Formula; System; Theory; Remark; Initial-state chemical shift of the C 1s binding energy with respect to the defect-free host, averaged over 4 atoms located 2.7 Å from the center of the defect [eV]; Initial-state chemical shift of the carbon 1s binding energy for one atom 3.0 Å from the centre of the defect, referenced to the perfect lattice [eV]; Average initial-state C 1s core-level shift (CLS, binding-energy scale) from pristine bulk for 2 atoms in the shell 3.1 Å from the defect center, lower in value of the shell's 2 environments [eV]; C 1s BE(defective) − BE(pristine), initial state only, single atom, higher-valued of 2 kinds of site at 3.1 Å from the defect centre [eV]
4H-CSi; O_C, 4H phase, q = 0, C lattice site with 4 C–Si distances of 1.89 Å; r²SCAN; such values missed their lab check; -0.08; 0.29; 0.32; 0.37